DFT results

Hf2SnSiO8 [I-4m2], -4.5% biaxial strain in the (110) plane; HSE06@PBE; theoretical smallest direct gap 5.782 eV
HfSnS2Se2 [P3m1], -1% biaxial strain in the (0001) plane; GW (G₀W₀@PBE); theoretical smallest direct gap 1.503 eV
cubic Ba$_{2}$LaSbO$_{6}$ [Fm$\bar{3}$m]; PBE0; theoretical smallest direct gap 6.181 eV
MoCrO6 [Amm2], -0.75% biaxial strain in the (001) plane; HSE06; theoretical smallest direct gap 3.395 eV
monoclinic W$_{2}$SSe$_{2}$Te [Cm]; HSE06@PBE; theoretical smallest direct gap 1.639 eV
trigonal GaAl$_{2}$PAs$_{2}$ [P3m1], under uniaxial strain of +0.5% in the [0001] direction; GW (G₀W₀@LDA); theoretical smallest direct gap 1.927 eV
hexagonal Ge$_{3}$Si$_{3}$N$_{8}$ [P$\bar{6}$]; HSE06@PBE; theoretical smallest direct gap 4.372 eV
orthorhombic TiSi$_{2}$O$_{6}$ [C222], under uniaxial strain of -0.8% in the [010] direction; LDA; theoretical smallest direct gap 4.336 eV
MgSnSe2 [P4mm]; HSE06@PBE; theoretical smallest direct gap 1.266 eV
tetragonal Sr$_{2}$TiSnO$_{6}$ [I4/m], +1.6% [100] uniaxial strain, lateral dimensions fixed; PBEsol; theoretical smallest direct gap 2.994 eV
15R-ZnS, external pressure of 6 GPa; HSE06; theoretical smallest direct gap 3.818 eV; vs observed: ZnS (β, F-43m) at ambient pressure: band gap = 3.6 eV (0 K)
monoclinic Ba$_{2}$HgZnO$_{4}$ [P2], (100) in-plane biaxial strain of +3%; LDA; theoretical smallest direct gap 1.515 eV